Calculated properties

According to HSE06, the Al$_{\mathrm{Si}}$–Be$_{\mathrm{Si}}$ complex in 4H-silicon carbide (4H polytype, charge 0, spin 1/2, on the hexagonal site of Si and the quasi-cubic site of Si, about Cs symmetry, nucleus: Si with 4 C at 1.87 to 1.90 Å, 1.87 Å from the atom with the most spin, mean of 2 alike, the lower in isotropic coupling's size of 2 such) (remark: the ground state is unsure; may be spin-contaminated; the isotropic part lacks core polarization) has an isotropic part of the ²⁹Si hyperfine tensor of 18.3 MHz and a silicon-29 dipolar hyperfine coupling constant (A∥ − A$_{iso}$)/2 of -1.61 MHz.
At the r2SCAN+rVV10 level, the reaction O-InMe2* + OH → O-InMe(OH)* + Me (ligand's substitution by a radical; following O-H* + InMe3 → O-InMe2* + CH4; the grafted In is bonded to one O and one OH of the surface) on α-cristobalite SiO$_2$(101) at a hydroxyl coverage of 4.9 nm⁻² (one OH per silanol Si) (simulation cell of area 1.63 nm²) (remark: not checked against measurements; no saddle was found; the barrier from the intact adsorbed state is unknown) shows a ΔE‡ from the start of the reaction path of 0.00 eV and an overall barrier for reaction and desorption, taken as the largest uphill energy difference from any earlier to any later state of 0.31 eV.
At the PBEsol on HSE06 geometries level, the Y$_{\mathrm{Al}}$–V$_{\mathrm{Al}}$ complex in aluminum nitride (AlN) (charge -1, spin 1, about Cs symmetry, nucleus: Al with 4 N at 1.86 to 1.90 Å, 1.86 Å from the atom with the most spin, mean of 2 alike) (remark: the isotropic part lacks core polarization) shows a ²⁷Al Fermi contact coupling A$_{iso}$ of -10.7 MHz and a ²⁷Al dipolar hyperfine coupling b (A$_∥$ = a$_{iso}$ + 2b) of 0.53 MHz.
At the r2SCAN level, Re hopping between interstitial positions in iridium monosilicide (IrSi) (No. 62) (c > a > b) (remark: not checked against measurements) shows an energy barrier for migration parallel to [010] of 2.20 eV, a migration energy for three-dimensional diffusion of 2.51 eV and a highest saddle-point energy along the Re diffusion path relative to bulk Re of 5.19 eV.
At the r2SCAN+rVV10 level, (Mg, Mo)-codoped t-ZrO$_2$ (P42/nmc) with dopants on 6.25% and 6.25% of cation sites, respectively (no applied stress, one SQS realization with cell contents Zr$_{28}$Mg$_2$Mo$_2$O$_{64}$) (remark: this method missed its lab check) shows a total energy difference with respect to the polar Pca2_1 polymorph of -0.1 meV per formula unit.
At the PBEsol on HSE06 geometries level, the Ca$_{\mathrm{Hf}}$–Ti$_{\mathrm{Hf}}$ complex in baddeleyite-type hafnia (charge -1, spin 1/2, about C1 symmetry, nucleus: Hf with 7 O at 2.02 to 2.28 Å, 2.15 Å from the atom with the most spin) (remark: this charge is never the stable one) shows a spin-up minus spin-down electron count in the atom's Voronoi cell of -0.001 electrons.
According to PBEsol ΔSCF on r2SCAN geometries, Sc$_{\mathrm{Ti}}$ in rutile (titanium dioxide) (charge -1, atom: O with 2 Ti at 1.90 to 1.91 Å and 1 Sc at 2.07 Å, 2.1 Å from the defect) (remark: such values missed their lab check) has an O 1s core-electron binding energy shift (ΔCEBE) relative to the pristine lattice of -0.11 eV.
At the DD-r2SCAN level, Os$_{\mathrm{Al}}$ in α-aluminum oxide (lowest formation energy configuration for each q) (remark: not checked against measurements) shows a V$_{rel}$ (q = 0) of 7.7 Å³.
At the r2SCAN+rVV10 level, Pca2₁ HfO$_2$ with 12.5% Gd on cation sites and 6.25% F on anion sites (zero pressure, single Hf$_{28}$Gd$_4$O$_{60}$F$_4$ SQS realization, uniform (no nucleation or domain walls) switching through the tetragonal phase) (remark: not checked against measurements) shows a switching barrier E$_b$ of 84.7 meV per formula unit, an energy of the switched state relative to the initial state, with the dopant sites unchanged of 31.7 meV per formula unit and a ferroelectric polarization P$_s$ along c, half of the total reversal 2P_s of 47.8 μC cm⁻².
According to DD-PBE0 on HSE06 geometries, the S$_{\mathrm{As}}$–V$_{\mathrm{Ga}}$ complex in gallium arsenide (GaAs) (charge 0, spin 1, about Cs symmetry, nucleus: Ga with 4 As at 2.44 to 2.47 Å, 2.44 Å from the atom with the most spin, mean of 2 alike) (remark: the ground state is unsure; the isotropic part lacks core polarization) has an isotropic hyperfine parameter a(⁶⁹Ga) of -18.2 MHz and a dipolar hyperfine coupling T(⁶⁹Ga) (A∥ = A$_{iso}$ + 2T) of 1.86 MHz.
According to PW6B95-D3(BJ) on a saddle from the learned potential OrbMol-v2, Br + GeH$_4$ → HBr + GeH$_3$ (abstraction, gas phase) (remark: not checked against measurements; DFT didn't confirm this saddle) has a saddle-point electronic energy relative to the reactant asymptote on the doublet potential energy surface of -27.2 kJ mol⁻¹.
At the r2SCAN+rVV10 level, the reaction Zn-O + H2 → Zn-H + H-O of one molecule with one Zn-O bond in amorphous Zn2SiO4 (at one 2.01 Å bond picked for a low product, with the attacked Zn bonded to 5 O, and the leaving O to 1 Si and 2 Zn at angles of 95° and 140° to the bond) (remark: this method missed its lab check on reaction energies; a learned potential made the glass; other bonds change too; the search is unsure in glasses with a metal; reducing the cations instead may be far more favourable) shows a reaction free energy ΔG (T = 25 °C, p = 1 bar for each gas) of -0.15 eV, a reaction free energy ΔG (T = 400 °C, p = 1 bar for each gas) of 0.33 eV and a reaction free energy ΔG (T = 900 °C, p = 1 bar for each gas) of 0.98 eV.
According to ωB97M-V//r2SCAN+rVV10, the reaction In* + 3 F* + 3 H2O(g) → In vacancy + In(OH)3(g) + 3 HF(g) at a top In atom (originally bonded to 3 O and 3 F) on fluorinated bixbyite In2O3(111), with 3.4 F per nm² (1.78 nm² cell) (remark: r2SCAN+rVV10 missed its lab check on which materials etch) has an overall reaction energy, normalised to the number of atoms removed of 7.53 eV.
At the r2SCAN+rVV10 level, the reaction Zn* + Cl* + H2O(g) → Zn(OH)* + HCl(g) at a top Zn atom (originally bonded to 4 Cl) on δ-ZnCl2(100) (1.82 nm² cell) (remark: not checked against measurements) shows a reaction energy of ligand uptake of 0.38 eV.
According to HSE06, an N dangling bond + F, backed by two Si, near the interface of Si$_3$N$_4$ on polar Al$_{0.25}$Ga$_{0.75}$N faces (3.3 Å into amorphous Si$_3$N$_4$ from interface 1 (metal-polar Al$_{0.25}$Ga$_{0.75}$N(0001)/Si$_3$N$_4$)) (remark: one site in one model; the defect moves or rebonds away from this site; the site was built around H, so may be tight; a lower structure may be missing; the passivant doesn't stay bonded at the defect; not checked against measurements) has a ΔE(passivation) with F$_2$ molecules as the source or sink of atoms, for ε$_F$ at midgap in Al$_{0.25}$Ga$_{0.75}$N (negative values exothermic) of -1.10 eV and a reaction energy of passivation by HF with 1/2 H$_2$ released (negative if exothermic), E$_F$ at mid-gap of Al$_{0.25}$Ga$_{0.75}$N of 1.80 eV.
According to ωB97M-V//ωB97X-D3(BJ), the gas-phase dissociation Sn(OEt)4⁺ (rearranged) → Sn(OEt)3 + OEt⁺ (rearranged) (remark: not checked against measurements) has an E$_{diss}$ at 0 K of 1.09 eV.